Within PBEsol, Al<sub>3</sub>Cu (space group #123) is found to have a mean atomic volume of 15 A^3/atom.